Computed values

| compound | case | theory | remark | shortest O–Hf bond length [angstrom] | O-Hf bond length (max) [angstrom] | length of the O-Hf bond to the adsorbed species [angstrom] |
|---|---|---|---|---|---|---|
| aminated m-HfO2(001) surface with bridging NH2 and bridging OH coverages of 3.8 and 3.8 nm⁻², respectively | surface O atom (bonded to 2 Hf, and to Hf of the adsorbate; 0.2 Å below the adsorbate-free surface's top heavy atom) beside reacted Hf(NMe2)4 (turned into C8H25HfN4 (with H from the slab, on N and O)), adsorption density 0.95 nm⁻² | r²SCAN+rVV10 | the surface is metastable, as it has a lower form; other products may be lower | 2.03 | 2.08 | 2.27 |